Q: What does r2SCAN+rVV10 give for monoclinic Ba3Au4P2 (C2/m, no. 12)?
A: The calculated E_gap with SO coupling is 0.00 eV.

Task: estimate the r²SCAN result for orthorhombic MgPd5Au2 (Pbam, no. 55).
Answer: calculated E_gap with SO coupling 0.00 eV